## diamond-cubic C, Co hopping between interstitial positions, q=0, unpaired electrons: 1
r²SCAN results
migration barrier in all three dimensions: 0.40 eV

## FeS [P4/nmm, tetragonal]
r²SCAN+rVV10 results
interlayer distance in the bulk crystal: 5.02 Å
d_min (interlayer, atom to atom): 3.65 Å

## LaY3O6 [Ia-3, cubic], neutral O vacancy, O-rich limit
r²SCAN results
formation enthalpy: 6.92 eV

## Hf [Im-3m], (100) surface, ending in Hf over Hf
r²SCAN results
surface energy σ: 1.64 J/m2

## Zn(NO3)2·2H2O (001) [P21/c, monoclinic], terminated by 2 O over N
r²SCAN+rVV10 results
energy of filled surface states above the top of the valence band: 0.68 eV
average surface stress (fxx + fyy)/2 (positive in tension): 0.3 N/m

## CuZn2IrO6 (001) [P21/c, monoclinic], terminated by Zn over O
r²SCAN results
local magnetic moment of the topmost Ir atoms: 0.72 μB

## GaP1−xAsx (x = 0.5) [P63mc, hexagonal], random solid solution
HSE results
theoretical band gap: 1.77 eV
lab value: undoped GaP0.5As0.5 (alloy, F-43m): band gap 2.05 eV

## CuAl3P2Se2 [P-4m2, tetragonal], Al-site Mg, defect at 2f (0.5, 0.5, 0.26), synthesis conditions under which it forms most readily
r²SCAN with HSE06 band edges results
defect formation energy of the 0 charge state for EF at the valence band edge: 1.72 eV
defect formation energy of the -1 charge state for EF at the valence band edge: 1.90 eV

## AgCr2Te4 [Fd-3m], (110) surface, ending in half a plane of Te over Cr and, on the other side, ending in half a plane of Te over AgCrTe2
r²SCAN+rVV10 results
mean E_surf: 0.76 J/m2
isotropic part of the mean tensile surface stress: 0.1 N/m

## Bi4In2S9 [P-3c1, trigonal], S antisite on the In site
r²SCAN+rVV10 with HSE06 band edges results
ZPL energy for hole capture by the 0 charge state: 0.65 eV
reorganisation energy λ for hole capture by a centre of charge 0: 0.65 eV
average phonon energy for hole capture in charge state 0: 12 meV
Huang–Rhys factor (lower bound) for hole capture in the 0 charge state: 55.8
classical energy barrier for hole capture by multiphonon emission at charge 0: 0.00 eV

## Ag2GeTeS2 [Imm2, orthorhombic], Te antisite on the Ge site, in the growth limit that most favours this defect
r²SCAN+rVV10 with HSE06 band edges results
defect formation energy of the +1 charge state for EF at the valence band edge: 1.38 eV
defect formation energy of the 0 charge state for EF at the valence band edge: 1.41 eV
defect formation energy of the -1 charge state for EF at the valence band edge: 2.48 eV
defect formation energy of the -2 charge state for EF at the valence band edge: 3.84 eV

## InAsS3 [Pnma, orthorhombic], In-site Sn
r²SCAN+rVV10 with HSE06 band edges results
(+/0) donor level above the valence band: 1.64 eV
(+/0) donor level below the conduction band: 0.02 eV

## ZnBe2S3 [Fdd2, orthorhombic], Zn antisite on the Be site, Wyckoff site 8a, (x, y, z) = (0, 0, 0.5), atomic chemical potentials minimizing the defect formation energy
r²SCAN with HSE06 band edges results
defect formation energy of the 0 charge state for EF at the valence band edge: 0.03 eV

## Ni20Ga3B6 [Fm-3m, cubic], Te as a dilute alloying solute
r²SCAN results
remark: it replaces Ga; with a chemical potential of -1.01 eV for the replaced atom
dissolution energy from the elemental solute: 0.54 eV

## Zn2Sn2Sb3P [C2], (001) surface, ending in half a plane of Sb over Zn
r²SCAN+rVV10 results
surface energy σ: 0.66 J/m2

## Ag2HgSnTe3S [Cm], Sn vacancy
r²SCAN+rVV10 with HSE06 band edges results
ZPL energy for hole capture by the -2 charge state: 0.30 eV
reorganisation energy λ for hole capture by a centre of charge -2: 0.07 eV
peak emission energy Eem for hole capture at charge -2 (if radiative): 0.23 eV
luminescence band width at 300 K for capture of a hole by the defect with charge -2: 0.14 eV